Task: estimate the HSE06 result for interstitial O atom in the vicinity of the a-HfO2/a-InGa3Zn2O8 interface (0.4 Å into the amorphous InGa3Zn2O8 from interface 2, bonded to 1 Ga + 1 Hf + 1 O at charge 0, bonded to 1 Ga + 2 Hf + 1 Zn at charge -2) (remark: one site in one model).
Answer: total spin moment in charge state -1 1 Bohr magnetons, distance from the O atom to its nearest bonded neighbor, Ga, in the -1 charge state 1.855 angstrom, partial charge of the oxygen atom from intrinsic atomic orbitals, charge state -1 -0.57 e and maximum Hirshfeld spin moment on a single atom (O), charge state -1 0.50 Bohr magnetons

Task: estimate the r2SCAN+rVV10//rev-vdW-DF2 result for H(ads) on Mo(110) with an existing CO coverage of 10.7 nm⁻² (1.12 nm² of surface per periodic cell) (remark: the same calculation in rev-vdW-DF2 missed its lab check on clean surfaces).
Answer: ΔEf (vs. H2(g)) -0.65 eV and E_ads − E_ads(clean surface), positive if weaker 0.16 eV

Q: What does PBEsol give for random substitution of aluminum by scandium in cubic AlSc in Pm-3m (defect site fraction 6.1/100 overall, 12% on Al sites, spin-polarized with FM initial guess) (remark: relaxed without spin)?
A: The DOS at EF is 0.75 states/(eV atom).

Task: estimate the RPBE on rescaled r2SCAN geometries result for a self-supporting film (orientation (11-20), thickness 1.13 nm) of hexagonal MoP (molybdenum phosphide) in P-6m2 (7-atomic-layer slab, ordered H adsorption on the top side at a coverage of 5.6 × 10¹⁴ atoms/cm², conduction along [1-100] at 300 K) (remark: not checked against measurements; functionals differ widely on its moments).
Answer: width-normalised Sharvin conductance GSh/W 3.40 G₀/nm, Sharvin conductance per unit area 0.231 ×10¹⁵ S/m², ballistic conductance per area normalized to the bulk value 0.387, ratio of electrical conductivity to that of the bulk for a common constant relaxation time 0.107 and majority-spin fraction of the ballistic conductance 57 %

Task: estimate the r2SCAN ΔSCF result for a Ga atom (neighbours O at 1.92, 1.93, 2.00 and 2.09 Å; H at 1.56 Å; nearest metal Ga at 2.92 Å; 1.56 Å from the defect) at an O vacancy with one H 3.0 Å away (charge -1; as H on metal; the missing O was bonded to 3 Ga; the metals nearest to the vacant site are Ga at 1.0 Å, Ga at 1.8 Å, Ga at 2.5 Å, Ga at 3.0 Å and Ga at 3.2 Å) in Ga2O3 (amorphous) (remark: not checked against measurements; a learned potential made the glass; metals trap two of the electrons; includes a lasting rearrangement of the glass; without the cell's charged background, about 0.2 eV higher per unit of positive charge).
Answer: Ga 2p BE shift vs. mean Ga BE of the defect-free film -0.71 eV

Q: What does HSE06 give for wurtzite-structure ZnO with 4.17% cation-site occupancy by cerium and 4.17% charge-compensating metal-site vacancies (σ = 0, monodomain, single SQS configuration, Zn44Ce2O48) (remark: not checked against measurements)?
A: The elastic stiffness constant C11 is 193 GPa, the elastic stiffness constant C12 is 107 GPa, the elastic stiffness constant C13 is 94 GPa, the elastic stiffness constant C33 is 210 GPa and the elastic stiffness constant C44 is 40 GPa.

Task: estimate the r2SCAN+rVV10 result for one Zr atom on free-standing monolayer 1H-MoTe2 with one Mo vacancy (where it lands) (remark: this method missed its lab check).
Answer: distance of the atom from the monolayer mid-plane 3.15 angstrom

Q: What does harmonic transition-state theory on rev-vdW-DF2 give for the reaction H2O2* → 2 OH* on Rh(111) precovered with 1.9 (EtCp) per nm² (1.57 nm² cell) (remark: this method missed its lab check on clean surfaces' barriers)?
A: The log10 of the forward rate constant in s⁻¹ at 200 °C is 13.0, the log10 of the forward rate constant in s⁻¹ at 300 °C is 13.1, the log10 of the forward rate constant in s⁻¹ at 400 °C is 13.1 and the log10 of the site-normalized backward rate constant in s⁻¹ at unit coverages, 300 °C is -11.0.

Q: What does HISS give for interstitial O near the interface of monoclinic HfO2(001) on amorphous SiO2 (5.4 Å into the amorphous SiO2 from interface 2, bonded to 2 Si at charge 0, bonded to 2 Si at charge -2) (remark: one site in one model; a metastable level in HSE06; the defect moves or rebonds away from this site; not converged with the cell's size; the same calculation in HSE06 missed its lab check)?
A: The E(-1/-2) − Ev, m-HfO2 is 2.13 eV.

Task: estimate the rev-vdW-DF2 with HSE06 band edges result for a W_Ga center in cubic AlGa3P4 in P-43m (chemically ordered alloy, elemental reservoirs (Δμi = 0 for all species)) (remark: not checked against measurements).
Answer: formation energy ΔEf with the Fermi level at the center of the bandgap 3.24 eV and thermodynamically stable charge state at EF = E_VBM + Eg/2 0.00 e

Task: estimate the r2SCAN on r2SCAN+rVV10 geometries result for the reaction Ta-N + NH3 → Ta-NH2 + H-N of one molecule with one Ta-N bond in amorphous phase of Ta3N5 (one representative scissile bond (2.08 Å), attacked Ta centre bound to 6 N, leaving-group N bound to 4 Ta at 99°, 103° and 110° to the scissile bond) (remark: the same calculation in r2SCAN+rVV10 missed its lab check on reaction energies; a learned potential made the glass; other bonds change too; the search is unsure in glasses with a metal; the molecule splits at another bond first; the attacked bond doesn't fully break; the search may have missed a lower form).
Answer: reaction energy relative to the gas-phase molecule and the pristine glass (negative = exothermic) 1.93 eV

Task: estimate the ωB97M-V//r2SCAN+rVV10 result for the reaction Y(hfac)3* → Y(hfac)3(g) at the added Y atom (originally bonded to 6 F) on YF3(010) with a single YF3 unit added (simulation cell with a 1.66 nm² cross-section parallel to the surface) (remark: not checked against measurements).
Answer: desorption energy of the volatile etch product 2.78 eV